Calculated properties

A Ge$_\text{Sn}$ center (site 4 of 5) in AuCu$_6$Sn$_5$ (Pm) (1 in 10) was studied in r²SCAN, where its substitution energy equals 0.38 eV.
Within AM05, Cd substituting for Au in Au3NbTe4 (P-43m) (1 in 12) is found to have a substitution energy of 0.34 eV.
A P$_\text{Bi}$ center in Ca$_4$BiTe$_2$Br (I4/mmm) (1 in 5) was studied in SevenNet-0 (machine-learned potential), where its substitution energy equals -0.98 eV.
Within GGA-PBEsol, Ni substituting for P (site 2 of 2) in CdP2 (Pna21) (1 in 16) is found to have a substitution energy of 1.86 eV.
Within SevenNet-l3i5+D3(BJ) (machine-learned potential), Cd substituting for Ag (3-fold site) in Ag4TeO4S (P213) (1 in 16) is found to have a substitution energy of -1.03 eV.
An Ag$_\text{In}$ center (4-fold site) in MgLa$_2$Zn$_4$In$_3$ (C222) (1 in 9) was studied in MS0 (remark: doubtful: it includes the strain energy of another functional's geometry), where its substitution energy equals 0.73 eV.
An Y$_\text{Sc}$ center in ScInGaN$_3$ (Cc) (1 in 6) was studied in r²SCAN, where its substitution energy equals 0.51 eV.
Within GGA-PBEsol, a Si$_\text{Ga}$ center (site 1 of 3) in In$_3$Ga$_3$P$_5$As (Pm) (1 in 6) (remark: doubtful) is found to have a substitution energy of 1.15 eV.
Within GGA-PBEsol, a Sb$_\text{Te}$ center (site 1 of 2) in CdZn$_3$S$_2$Te$_2$ (P3m1) (1 in 8) is found to have a substitution energy of 1.27 eV.
A Li$_\text{Si}$ center in B20 RuSi (1 in 16) was studied in WC (remark: doubtful: it includes the strain energy of another functional's geometry), where its substitution energy equals 1.59 eV.
Within GGA-PBEsol, a Co$_\text{Rh}$ center in Ir$_2$RhGa$_4$ (I4/mmm) (1 in 4) is found to have a substitution energy of 0.84 eV.
A Ge$_\text{Ga}$ center in Ta$_4$ZnGaC$_2$ (P$\bar{6}$m2) (1 in 4) was studied in r2SCAN+rVV10 (remark: doubtful), where its substitution energy equals 0.30 eV.